Calculated properties

| crystal | symmetry | functional | formation energy [eV per atom] |
|---|---|---|---|
| triclinic AlGaSi2O6 | P1 | r2SCAN | -2.72 |